First-principles data

We ran r2SCAN on a (010)-oriented surface of vanadium tungsten molybdenum silicide (VWMo₂Si₈) (space group Cmm2) (3.9 Å thick film) and found that its density of states within about 0.2 eV of the Fermi energy is 1.061 states/eV per atom.
When C substituting for O (3-fold site) in MgRh2BiO6 (space group R3) (1 in 24) is calculated with HSE06 (remark: doubtful: the cells may differ in a second way, such as a distortion that only some of them made, so their differences needn't come from the stated change), the energy of substitution is 4.22 eV.
When a substitutional rhenium impurity at the lithium site (ReLi) (3-fold site) in anticotunnite lithium oxide (with 12.5% rhenium) is calculated with PBEsol (remark: doubtful), the total magnetic moment per cell is 0.111 μ_B and the maximum site-projected spin moment is 0.064 μ_B.
When a (100)-oriented surface of strontium cadmium antimonide (Sr₂CdSb₂) (space group Cmc2₁) (4.7 Å thick film) is calculated with HISS, the IP is 4.29 eV.